Relaxed structures from a DFT study of Cu substituting for Ni at the Σ7 (321)[-111] symmetric tilt grain boundary in CsCl-type NiAl

They can include metastable forms and reference structures, such as a clean host or a free molecule. Learned potentials proposed many of the starting structures, and made any amorphous part.

A bicrystal and its third vector (Al102CuNi101), relaxed in r2SCAN:
204
Lattice="8.267 -6.1864 0.0034 6.6136 6.1864 -0.0007 0.0049 -0.0082 26.5252" pbc="T T T"
Ni 4.891 -1.065 0.622
Ni 9.853 -1.066 0.624
Al 2.417 -1.023 0.625
Al 7.377 -1.023 0.626
Al 12.338 -1.024 0.628
Ni 6.546 5.12 0.621
Al 7.4 -4.947 1.082
Al 4.094 1.241 1.082
Al 9.053 1.24 1.082
Ni 1.609 1.285 1.194
Ni 6.57 1.286 1.191
Ni 11.53 1.284 1.191
Ni 6.434 -2.783 2.072
Ni 11.395 -2.784 2.077
Al 3.999 -2.746 2.139
Al 8.959 -2.746 2.139
Al 5.653 3.44 2.14
Ni 8.089 3.403 2.072
Al 0.77 -0.505 2.801
Ni 3.266 -0.472 2.777
Al 5.73 -0.503 2.799
Ni 8.226 -0.472 2.776
Al 10.69 -0.505 2.802
Ni 13.187 -0.473 2.779
Ni 8.146 -4.515 3.529
Ni 4.84 1.672 3.528
Ni 9.8 1.671 3.527
Al 2.373 1.668 3.557
Al 7.332 1.67 3.557
Al 12.293 1.668 3.554
Al 7.344 -2.289 4.317
Al 12.305 -2.291 4.324
Al 8.997 3.895 4.32
Ni 4.877 -2.299 4.363
Ni 9.838 -2.299 4.367
Ni 6.53 3.888 4.367
Ni 1.58 -0.086 5.077
Al 4.056 -0.083 5.095
Ni 6.539 -0.083 5.074
Al 9.016 -0.083 5.093
Ni 11.498 -0.083 5.075
Al 13.976 -0.085 5.098
Ni 6.529 -4.063 5.855
Al 9.006 -4.078 5.866
Ni 3.22 2.121 5.861
Al 5.699 2.11 5.866
Ni 8.183 2.122 5.861
Al 10.658 2.11 5.862
Ni 3.248 -1.872 6.61
Ni 8.207 -1.872 6.605
Al 10.679 -1.853 6.636
Al 5.72 -1.85 6.633
Ni 4.896 4.315 6.615
Al 7.373 4.332 6.639
Al 12.293 0.356 7.348
Ni 8.148 -5.843 7.407
Ni 4.84 0.341 7.406
Ni 9.797 0.342 7.402
Al 2.373 0.352 7.355
Al 7.331 0.354 7.352
Al 7.356 -3.627 8.142
Al 4.05 2.555 8.148
Ni 4.879 -3.581 8.189
Ni 9.835 -3.593 8.2
Ni 6.535 2.591 8.207
Al 9.01 2.561 8.151
Ni 6.612 -1.431 8.908
Ni 11.576 -1.427 8.906
Ni 8.269 4.757 8.913
Al 4.089 -1.394 8.969
Al 9.045 -1.4 8.954
Al 5.744 4.788 8.957
Al 5.659 0.723 9.648
Al 10.624 0.742 9.626
Ni 3.127 0.786 9.611
Ni 8.084 0.781 9.61
Ni 13.047 0.797 9.605
Al 8.97 -5.468 9.652
Ni 8.212 -3.174 10.411
Ni 4.911 3.017 10.411
Ni 9.878 3.035 10.42
Al 5.732 -3.051 10.495
Al 10.697 -3.049 10.497
Al 7.386 3.151 10.509
Al 2.514 -1.013 11.428
Al 7.447 -1.022 11.394
Al 12.489 -1.02 11.389
Al 7.386 -4.988 11.744
Al 4.076 1.214 11.747
Al 9.029 1.231 11.732
Ni 11.525 1.246 11.731
Ni 1.612 1.262 11.739
Ni 6.57 1.252 11.742
Ni 5.068 -0.943 11.944
Ni 6.753 5.251 11.987
Cu 10.123 -0.886 12.136
Al 4.097 -2.953 12.784
Ni 6.625 -2.968 12.805
Al 9.04 -2.969 12.791
Ni 11.57 -2.943 12.824
Al 5.744 3.239 12.782
Ni 8.278 3.218 12.826
Ni 8.333 -5.134 13.894
Al 2.543 1.015 13.887
Al 7.506 1.014 13.887
Al 12.458 1.007 13.885
Ni 5.032 1.055 13.889
Ni 9.986 1.058 13.898
Al 5.835 -1.252 14.37
Al 7.489 4.933 14.39
Ni 3.357 -1.294 14.464
Ni 8.325 -1.291 14.463
Al 10.811 -1.278 14.506
Ni 13.28 -1.293 14.474
Ni 6.8 -3.416 15.34
Al 9.234 -3.454 15.423
Al 5.93 2.734 15.412
Al 10.888 2.739 15.412
Ni 3.5 2.751 15.359
Ni 8.452 2.766 15.353
Ni 6.668 0.463 16.05
Ni 1.709 0.467 16.053
Al 4.202 0.487 16.073
Al 9.16 0.49 16.08
Ni 11.631 0.48 16.065
Al 14.12 0.494 16.076
Al 2.596 -1.681 16.833
Ni 5.089 -1.684 16.807
Al 7.553 -1.682 16.834
Al 12.516 -1.682 16.845
Ni 6.741 4.501 16.812
Ni 10.038 -1.695 16.851
Al 5.893 -3.901 17.601
Ni 8.356 -3.897 17.647
Al 2.586 2.275 17.606
Ni 5.051 2.284 17.642
Al 7.544 2.278 17.599
Ni 10.011 2.286 17.64
Al 0.914 0.072 18.371
Ni 3.39 0.072 18.353
Al 5.874 0.071 18.369
Ni 8.35 0.072 18.355
Al 10.835 0.074 18.378
Ni 13.314 0.079 18.354
Al 4.23 -2.122 19.141
Ni 6.704 -2.135 19.142
Ni 11.665 -2.137 19.15
Al 5.883 4.065 19.142
Ni 8.36 4.05 19.137
Al 9.186 -2.123 19.157
Al 7.514 -4.346 19.921
Ni 9.985 -4.331 19.9
Al 4.208 1.838 19.918
Al 9.168 1.84 19.916
Ni 6.68 1.858 19.886
Ni 11.64 1.861 19.891
Al 2.599 -0.366 20.63
Al 7.558 -0.364 20.632
Al 12.52 -0.363 20.634
Ni 5.093 -0.355 20.681
Ni 10.053 -0.351 20.691
Ni 6.747 5.835 20.681
Al 5.879 -2.572 21.432
Al 10.839 -2.572 21.438
Al 7.532 3.614 21.428
Ni 8.36 -2.613 21.477
Ni 5.051 3.575 21.468
Ni 10.013 3.574 21.47
Ni 6.625 -4.772 22.201
Ni 3.318 1.413 22.199
Ni 8.278 1.414 22.195
Al 9.143 -4.805 22.26
Al 5.837 1.383 22.25
Al 10.798 1.384 22.253
Ni 1.848 -0.793 22.882
Ni 6.807 -0.791 22.884
Ni 11.768 -0.789 22.887
Al 4.269 -0.744 22.913
Al 9.228 -0.742 22.917
Al 5.922 5.441 22.912
Ni 5.006 -3.04 23.697
Ni 9.966 -3.042 23.702
Ni 6.66 3.145 23.694
Al 7.49 -3.135 23.767
Al 4.184 3.052 23.764
Al 9.144 3.051 23.764
Al 2.455 1.007 24.701
Al 7.416 1.008 24.699
Al 12.375 1.008 24.702
Ni 3.363 -1.26 25.009
Ni 8.323 -1.26 25.01
Ni 13.284 -1.259 25.011
Al 5.85 -1.213 25.007
Al 10.811 -1.214 25.01
Al 7.503 4.973 25.005
Ni 8.16 -5.242 25.133
Ni 4.852 0.945 25.133
Ni 9.812 0.943 25.141
Al 9.135 -3.258 26.047
Al 5.828 2.93 26.042
Al 10.788 2.93 26.042
Ni 6.607 -3.225 26.075
Ni 3.3 2.961 26.074
Ni 8.26 2.961 26.074

A bicrystal and its third vector (Al34CuNi33), relaxed in r2SCAN:
68
Lattice="4.9602 0 0.003 1.6534 6.1864 -0.0017 0.016 -0.0117 26.6038" pbc="T T T"
Ni 1.587 5.123 0.618
Al 4.072 5.164 0.622
Al 4.096 1.241 1.078
Ni 1.612 1.287 1.19
Ni 3.131 3.403 2.069
Al 5.654 3.443 2.138
Al 2.426 5.683 2.797
Ni 4.923 5.718 2.771
Ni 4.842 1.672 3.527
Al 2.374 1.671 3.554
Al 4.038 3.899 4.318
Ni 1.57 3.889 4.364
Ni 3.234 6.107 5.074
Al 5.711 6.103 5.094
Al 0.741 2.112 5.865
Ni 3.224 2.121 5.856
Al 2.412 4.335 6.632
Ni 4.894 4.317 6.614
Ni 4.845 0.346 7.409
Al 2.377 0.357 7.357
Al 4.052 2.557 8.146
Ni 1.577 2.593 8.204
Ni 3.31 4.755 8.904
Al 5.742 4.785 8.948
Al 0.707 0.732 9.648
Ni 3.137 0.796 9.627
Ni 4.904 3.012 10.421
Al 2.417 3.145 10.513
Al 4.193 5.17 11.364
Al 4.07 1.239 11.775
Ni 1.612 1.252 11.764
Cu 1.856 5.31 12.216
Al 5.73 3.21 12.83
Ni 3.303 3.265 12.847
Al 2.551 1.008 13.928
Ni 5.038 1.045 13.952
Ni 5.044 4.89 14.523
Al 2.568 4.901 14.567
Ni 3.52 2.745 15.41
Al 0.991 2.729 15.475
Ni 1.74 0.472 16.121
Al 4.225 0.48 16.141
Ni 1.796 4.485 16.911
Al 4.271 4.495 16.904
Al 2.613 2.271 17.671
Ni 5.078 2.278 17.709
Al 0.942 0.066 18.443
Ni 3.42 0.065 18.423
Ni 3.422 4.042 19.214
Al 5.904 4.054 19.223
Ni 1.745 1.848 19.963
Al 4.233 1.831 19.988
Al 4.278 5.814 20.703
Ni 1.812 5.827 20.757
Al 2.596 3.607 21.505
Ni 5.075 3.567 21.544
Al 0.9 1.375 22.329
Ni 3.342 1.406 22.271
Ni 3.525 5.388 22.956
Al 5.946 5.435 22.987
Al 4.207 3.046 23.839
Ni 1.722 3.139 23.77
Al 2.48 1.001 24.774
Ni 5.04 4.921 25.083
Al 2.567 4.968 25.081
Ni 4.878 0.941 25.209
Al 0.893 2.926 26.12
Ni 3.324 2.955 26.148
